Computed values

Calculations on the initial uptake of HfCl4 after the inhibitor acetylacetone (enol) (100 Pa; a full layer wherever it stays) on clean Cu(111) vs. β-Si<sub>3</sub>N<sub>4</sub>(0001) bearing 6.0 OH/nm² and 6.0 NH/nm² (precursor at 10 Pa) with transition-state theory on optB88-vdW//r2SCAN+rVV10 (no better than guessing on published processes) (remark: r2SCAN+rVV10 missed its lab check on sticking probabilities; first steps on ideal surfaces, not a film's selectivity; the limits are for a further step that takes 1 s or no time; the slab has a lower form; this approach missed its lab check on selectivity; uptake on Cu(111) may be too high; uptake on hydroxylated Si3N4 may be too low) yield a lower limit of log10 of the uptake rate on Cu(111) over that on hydroxylated Si3N4 (150 °C) of -8.1, a lower limit of log10 of the uptake rate on Cu(111) over that on hydroxylated Si3N4 (250 °C) of -9.6, a lower limit of log10 of the uptake rate on Cu(111) over that on hydroxylated Si3N4 (350 °C) of -4.6, a upper limit of log10 of the uptake rate on Cu(111) over that on hydroxylated Si3N4 (150 °C) of 6.5, a upper limit of log10 of the uptake rate on Cu(111) over that on hydroxylated Si3N4 (250 °C) of 6.2 and a upper limit of log10 of the uptake rate on Cu(111) over that on hydroxylated Si3N4 (350 °C) of 6.0.